First-principles data

With PBEsol, we obtain for PbSrTe₂ (space group P4/mmm) (fixed CaPbTe₂ cell) a c33 of 132.8 GPa, a c44 of 9.46 GPa and a Poisson's ratio (Voigt–Reuss–Hill average) of 0.304.

Calculations on RuCaSr₂O₆ (space group I4/m) (-0.8% biaxial strain parallel to (001)) with r2SCAN yield a lattice constant a of 5.634 angstrom, a c-axis length of 8.446 angstrom, a calculated density of 5.108 g cm⁻³, a mean nearest-neighbour distance of 2.074 angstrom, a shortest center-to-vertex distance in the Ru coordination polyhedron of 1.889 angstrom and a maximum distance from Ru to its first-shell neighbors of 1.958 angstrom.

Calculations on AuAgPt₆ (space group P4/mmm) ((001) in-plane biaxial strain of +3%, no out-of-plane cell relaxation) with r2SCAN yield a mean nearest-neighbour distance of 2.850 angstrom, a shortest center-to-vertex distance in the Pt coordination polyhedron of 2.847 angstrom and a maximum distance from Pt to its first-shell neighbors of 2.903 angstrom.

Calculations on Nb2Cu3Al (space group P63/mmc) with PBEsol yield a DOS within ~0.4 eV of EF of 1.117 states/eV per atom, a spin polarization P close to the Fermi level of -9.47 % and a max. atomic spin moment ms of 0.192 Bohr magnetons.

With r²SCAN+D3(BJ), we obtain for MoW₂S₄Te₂ (space group Cm) ([010] axis strained uniaxially by -2%) a V/N of 20.1 Å3/atom.

Calculations on Zn₃NiGd₂ (space group Pmm2) ([010] axis strained by +1.5%, remaining dimensions unchanged) with PBEsol yield a mean nearest-neighbour distance of 2.644 angstrom, a shortest center-to-vertex distance in the Ni coordination polyhedron of 2.504 angstrom and a maximum distance from Ni to its first-shell neighbors of 2.522 angstrom.

Calculations on niobium pentaiodide (NbI₅) (space group P1̄) (P = 8 GPa) with HSE06+D3(BJ) yield a calculated VBM–CBM gap of 0.64 eV. As measured, NbI5 (phase not stated) at ambient pressure has a band gap of 1.0 eV.

Calculations on CuMgKO₂ (space group P2/c) with HSE06 yield a calculated VBM–CBM gap of 2.82 eV.

Calculations on PbCo₅ (space group Cmmm) with LDA yield a V/N of 11.8 Å3/atom.

With PET-OMat-S (machine-learned potential), we obtain for Rb2KAg3Sb2 (space group R-3m) (+2% biaxial strain in the (10-10) plane, other dimensions held) a strain energy per atom of 3.321 meV atom⁻¹ and an average of the two in-plane principal stresses (tension taken as positive) of 0.725 GPa.

Calculations on La2NiSb (space group Pnma) with PET-OMat-S (machine-learned potential) yield a V/N of 27.9 Å3/atom.

Calculations on Mo₂W₂SeTe₇ (space group P3m1) with LDA (remark: doubtful: it includes the strain energy of another functional's geometry) yield a formation energy from the elements of -0.23 eV/atom.